Computed values

formula & symmetry & functional & result \\
\hline
Ca1 O8 P2 Zr1 & #12 & MACE-MPA-0 (machine-learned potential) & modulus of rigidity (Hill average) 42.70 GPa; Hill Young's modulus E_H 104.1 GPa; isotropic Poisson ratio (VRH) 0.219; isotropic aggregate V_P 6.081 km/s; aggregate shear-wave velocity V_S 3.647 km/s; Debye temperature (elastic) 500.2 K \\
Al1 As3 Ga3 Sb1 & #156 & DFT (PBEsol) & modulus of rigidity (Hill average) 36.50 GPa; Hill Young's modulus E_H 92.00 GPa; C11 116.1 GPa; C12 43.27 GPa; C13 29.62 GPa; C33 138.7 GPa \\